First-principles data

Boltzmann equation in r2SCAN+U predicts that InCr(BO3)2 (R-3) has a relative contribution of phonon coherences to the lattice thermal conductivity at 300 K (BTE, r2SCAN+U) of 1.15 % and an average phonon linewidth-to-frequency ratio at 300 K from the Boltzmann transport equation with r2SCAN+U of 0.71 %.

Boltzmann equation in r2SCAN+U+rVV10 predicts that ZrSnO3 (R-3) has a relative contribution of phonon coherences to the lattice thermal conductivity at 300 K (BTE, r2SCAN+U) of 1.82 %, an average phonon linewidth-to-frequency ratio at 300 K from the Boltzmann transport equation with r2SCAN+U of 2.10 % and an average lattice thermal conductivity at 300 K from the Boltzmann transport equation with r2SCAN+U of 11.03 W m⁻¹ K⁻¹.

Boltzmann equation in r2SCAN+U gives HfV₂O₆ (No. 12) a relative contribution of phonon coherences to the lattice thermal conductivity at 300 K (BTE, r2SCAN+U) of 5.00 % and an average phonon linewidth-to-frequency ratio at 300 K from the Boltzmann transport equation with r2SCAN+U of 2.30 %.

Boltzmann equation in r2SCAN+U predicts that KCrV₂O₇ (No. 13) has a relative contribution of phonon coherences to the lattice thermal conductivity at 300 K (BTE, r2SCAN+U) of 9.97 % and an average phonon linewidth-to-frequency ratio at 300 K from the Boltzmann transport equation with r2SCAN+U of 1.76 %.

Boltzmann equation in r2SCAN+U gives triclinic BiNiO₃ a relative contribution of phonon coherences to the lattice thermal conductivity at 300 K (BTE, r2SCAN+U) of 12.17 % and an average phonon linewidth-to-frequency ratio at 300 K from the Boltzmann transport equation with r2SCAN+U of 2.75 %.

Boltzmann equation in r2SCAN+U predicts that SrFe₂(SeO₃)₄ (No. 10) has a relative contribution of phonon coherences to the lattice thermal conductivity at 300 K (BTE, r2SCAN+U) of 9.72 % and an average phonon linewidth-to-frequency ratio at 300 K from the Boltzmann transport equation with r2SCAN+U of 2.44 %.

Boltzmann equation in r2SCAN+U gives SrV₂O₅ (No. 59) a relative contribution of phonon coherences to the lattice thermal conductivity at 300 K (BTE, r2SCAN+U) of 4.00 % and an average phonon linewidth-to-frequency ratio at 300 K from the Boltzmann transport equation with r2SCAN+U of 1.50 %.

Boltzmann equation in r2SCAN+U gives rutile FeF2 (P42/mnm) a relative contribution of phonon coherences to the lattice thermal conductivity at 300 K (BTE, r2SCAN+U) of 3.08 % and a mean relative phonon linewidth at 300 K (r2SCAN+U) of 2.6 %.

Boltzmann equation in r2SCAN+U predicts that Ba2CrTaO6 (P63/mmc) has a relative contribution of phonon coherences to the lattice thermal conductivity at 300 K (BTE, r2SCAN+U) of 7.85 % and an average phonon linewidth-to-frequency ratio at 300 K from the Boltzmann transport equation with r2SCAN+U of 1.30 %.

Boltzmann equation in r2SCAN+U gives double perovskite Ba₂NiWO₆ a relative contribution of phonon coherences to the lattice thermal conductivity at 300 K (BTE, r2SCAN+U) of 4.61 % and an average phonon linewidth-to-frequency ratio at 300 K from the Boltzmann transport equation with r2SCAN+U of 1.39 %.

Experiment gives BaWO4 (I41/a) a thermal conductivity of 3 W/(m K) (tetragonal). Boltzmann equation in r2SCAN+U gives tetragonal BaWO₄ a relative contribution of phonon coherences to the lattice thermal conductivity at 300 K (BTE, r2SCAN+U) of 8.00 %, a κ_lat anisotropy ratio (max/min) at 300 K from BTE calculations using r2SCAN with a Hubbard U correction of 1.18, a lattice thermal conductivity along the least conductive direction at 300 K (BTE, r2SCAN+U) of 2.26 W m⁻¹ K⁻¹, an average phonon linewidth-to-frequency ratio at 300 K from the Boltzmann transport equation with r2SCAN+U of 2.40 % and a κl,avg at T = 300 K from r²SCAN+U of 2.50 W m⁻¹ K⁻¹.

Boltzmann equation in r2SCAN+U gives SrCu₂O₂ (No. 141) a relative contribution of phonon coherences to the lattice thermal conductivity at 300 K (BTE, r2SCAN+U) of 12.12 %, a κ_lat anisotropy ratio (max/min) at 300 K from BTE calculations using r2SCAN with a Hubbard U correction of 1.09, a lattice thermal conductivity along the least conductive direction at 300 K (BTE, r2SCAN+U) of 2.59 W m⁻¹ K⁻¹, an average phonon linewidth-to-frequency ratio at 300 K from the Boltzmann transport equation with r2SCAN+U of 4.85 % and an average lattice thermal conductivity at 300 K from the Boltzmann transport equation with r2SCAN+U of 2.67 W m⁻¹ K⁻¹.